First-principles data

tetragonal Mg2PbSiP4 in I-4, No. 82 was studied in r²SCAN, where its formation energy per atom equals -0.37 eV atom⁻¹.

Within PET-OMat-S (machine-learned potential), monoclinic Sc5ZrP6 in C2/m, No. 12 is found to have a formation energy per atom of -1.51 eV atom⁻¹.

rhombohedral La2PuB6C3 in R-3m, No. 166 was studied in SOGGA (remark: not the ground state), where its N(E) within ~0.4 eV of EF equals 0.637 states/eV per atom, its electron spin polarization in an energy window around EF equals 58.82 %, its highest spin moment of any atom equals 4.801 Bohr magnetons and its PuB2C–LaB2C mixing energy (R-3m endmembers as reference) equals 68.33 meV per atom.

Within rVV10, monoclinic ordered PtSe1.5Te0.5 in Pm, No. 6 is found to have a mean atomic volume of 23.0 Å³ per atom.